Calculated properties

Compound; Space group; Method; Result
Mo₃CaLi₄O₁₂; P2/c; r2SCAN; bulk modulus 81 GPa
Zr₇C₄N₂S₂; P-3m1; r2SCAN; "D_calc 5.96 g cm⁻³; ΔE vs. competing phases 111 meV atom⁻¹; cohesive energy 7.11 eV/atom; DOS at EF 0.19 per eV per atom"
Cu₂Ge₃O₈; C2/m; r²SCAN+U+rVV10; "D_calc 5.93 g cm⁻³; ΔE vs. competing phases 69 meV atom⁻¹"
SnMg₇Ag₁₆Ge₈Se₃₂; P1; HSEsol; calculated VBM–CBM gap 1.1 eV